In4PAsBi2 [Amm2] was studied in PET-OMAD-S (machine-learned potential), where its ΔHf equals -0.02 eV per atom.
The (11-20) surface of GaB2P2Sb [P3m1] (5.4 Å film) was studied in HSEsol, where its E_vac − EF equals 5.23 eV.
Within r²SCAN, RhCuF6 [P-31c] is found to have a calculated largest spacing between adjacent energy levels near the Fermi level of 1.604 eV and a calculated HOMO-LUMO gap of 0.302 eV.
A neutral antimony-on-selenium antisite defect (Sb_Se) (site 2 of 2) in SnLa4SbSe2 [P2/m] (supercell of 32 atoms) was studied in HSE, where its density of states N(E) averaged over approximately EF ± 0.4 eV equals 0.239 states/eV per atom.
Germanium at the silicon position (Ge_Si) in wurtzite carborundum (sublattice concentration 1/24) was studied in MGGAC, where its calculated largest spacing between adjacent energy levels near the Fermi level equals 3.045 eV and its calculated HOMO-LUMO gap equals 3.045 eV. Experimentally, undoped SiC (2H, P63mc) has a band gap of 3.35 eV (indirect).
Within GGA-PBEsol, CuKTe [P-6m2] (remark: without LO-TO splitting) is found to have a highest phonon wavenumber at q = 0 (without LO–TO splitting) of 191 cm-1.
Within HSE, a neutral chromium-on-titanium antisite defect (Cr_Ti) in ordered Hf0.5Ti0.5Cr2 [F-43m] (relative to the pure elements, supercell of 24 atoms) (remark: doubtful: it includes the strain energy of another functional's geometry) is found to have an E_form of 2.61 eV.
NiTi3S6 [R-3] was studied in GGA-PBEsol, where its ΔHf equals -1.32 eV per atom.
The (010) surface of GaAl2P2Sb [Cm] (4.0 Å film) was studied in HSE12s+SOC, where its calculated bandgap equals 2.49 eV.
Within GGA-PBEsol, scandium at the niobium position (Sc_Nb) in Au3NbZr4 [P4/mmm] (sublattice concentration 1/4) is found to have a substitution energy of 0.34 eV.
RhCo2 [Fd-3m] was studied in GGA-PBEsol, where its density of states N(E) averaged over approximately EF ± 0.4 eV equals 1.186 states/eV per atom and its maximum local spin moment equals 1.904 μB.
Within PET-MAD-S 1.6 (machine-learned potential), a neutral rhodium-on-silicon antisite defect (Rh_Si) (3-fold site) in RhLaSi2 [P2_1/m] (relative to the pure elements, supercell of 32 atoms) is found to have an E_form of -0.06 eV.
The (001) surface of CoMg4 [C2/c] (11.7 Å thick film) was studied in GGA-PBEsol, where its calculated bandgap equals 0.00 eV.
Within HSE, antimony at the bismuth position (Sb_Bi) (site 1 of 2) in a sheet of SnGeBi4Te8 (with 25% antimony) is found to have an a of 4.350 angstrom, a unit cell dimension b of 7.560 angstrom, a distance between the outermost atomic planes of 11.06 angstrom, a ⟨d⟩ from the doped site to its 6 NNs of 3.091 angstrom and a per-atom area change ΔA/A0 of -0.894 %.
The (100) surface of AlBP2 [Pmn2_1] (8.6 Å thick film) was studied in r2SCAN+D3(BJ), where its CBM depth below vacuum equals 3.86 eV.
Tellurium at the sulfur position (Te_S) (next to 3 Nb) in a sheet of Nb2NiS4Se2 (sublattice concentration 1/12) was studied in r²SCAN (remark: doubtful), where its E_vac − EF equals 5.36 eV.
Magnesium at the aluminum position (Mg_Al) (next to 2 P and 2 Sb) in AlIn2PSb2 [Cm] (sublattice concentration 1/6) was studied in GGA-PBEsol, where its calculated HOMO-LUMO gap equals 0.000 eV.
W2Mo3NbCN5 [Pm] was studied in HSE, where its calculated bandgap equals 0.00 eV.
Within GAM, Pt2RuSc3 [P-3m1] (remark: doubtful: it includes the strain energy of another functional's geometry) is found to have a ΔHf of -0.78 eV per atom.
Within r²SCAN, MgSr2S2I2 [I4/mmm] is found to have a stiffness matrix element C33 of 52.98 GPa, a stiffness matrix element C44 of 13.19 GPa, a Poisson's ratio (Hill) of 0.275, a polycrystalline longitudinal elastic wave velocity vl of 3.925 km s⁻¹, a S-wave velocity of the polycrystalline material of 2.187 km s⁻¹ and a θD from the mean sound velocity of 234.3 K.
Within HSE, Cu2MnGe [Cmcm] is found to have a calculated bandgap of 0.00 eV.
Hafnium at the calcium position (Hf_Ca) (site 2 of 3) in ordered Sr0.5Ca2.5Mg2 [P4/mmm] (sublattice concentration 1/20) was studied in mBEEF (remark: doubtful: it includes the strain energy of another functional's geometry), where its substitution energy equals 1.89 eV.
Within HISS+SOC, the (010) surface of InLiF3 [P-1] (9.5 Å thick film) (remark: doubtful) is found to have an E_vac − EF of 5.64 eV.
Within GGA-PBEsol, the (001) surface of Cr2Ti2C3 [C2/m] (14.4 Å thick film) is found to have a surface energy γ of 2.53 J m-2.
Within GGA-PBEsol, a (110) film of Ti2ZnGe3 (about 8 Å thick (on the ordered crystal's own axes), with Zr for the outermost Ti) is found to have a density of states N(E) averaged over approximately EF ± 0.2 eV of 0.522 states/eV per atom.
Within r2SCAN+D3(BJ)-ATM, the (001) surface of Zn2NI [Pnma] (11.8 Å thick film) is found to have a VBM depth below vacuum of 6.29 eV.
Within HSE, the (11-20) surface of SnTaSe2 [P-6m2] (5.1 Å thick film) (remark: doubtful: it includes the strain energy of another functional's geometry) is found to have a surface energy γ of 0.90 J m-2.
Within GGA-PBEsol, the (11-20) surface of ZnHgMg2Te4 [P3m1] (11.2 Å thick film) is found to have a VBM depth below vacuum of 5.36 eV.
InGaTe2 [I4/mcm] was studied in HSE (remark: doubtful: it includes the strain energy of another functional's geometry), where its ΔHf equals -0.36 eV per atom.
Within HSE, a neutral selenium-site vacancy (V_Se) (site 3 of 3) in Zn5HgSe3Te3 [P3m1] (relative to the pure elements, supercell of 36 atoms) is found to have an E_form of 2.15 eV.
Within HSEsol, zinc at the aluminum position (Zn_Al) in Al2Ni6Y3 [Im-3m] (sublattice concentration 1/8) is found to have a density of states N(E) averaged over approximately EF ± 0.4 eV of 0.404 states/eV per atom.
Ru substituting for Co (next to 9 Co and 3 Ni) in Co2NiAl [R3m] (25% Ru) was studied in PBEsol+DMFT, where its max. long-lived d moment (PM state) equals 0.621 μB and its maximum short-time (τ = 0) d-shell moment equals 1.603 μB.